Computed values

BaSrNiAsO₆ [No. 216] by DFT-PBEsol => a 7.737 Å
ordered Na₀.₅Li₀.₅NbO₃ [No. 146], Ti(Nb) center (site 1 of 2), doped with 12.5% titanium by DFT-PBE => a 5.391 Å, c-axis lattice parameter 13.96 Å, average nearest-neighbor distance at the 3-coordinate dopant site 1.866 Å, atomic volume change ΔΩ/Ω_0 -0.398 %
Ga₆Al₁₂P₃SiAs₁₄ [No. 157] by DFT (LDA) => a 6.827 Å, c-axis lattice parameter 19.57 Å
Co₂PtNi₄ [No. 12] by DFT-PBE => a 4.464 Å, unit-cell edge length b 2.577 Å, c-axis lattice parameter 14.49 Å, ρ_calc 10.97 g cm⁻³, ⟨d_NN⟩ 2.484 Å, average distance d_avg from Pt to the 12 nearest atoms 2.632 Å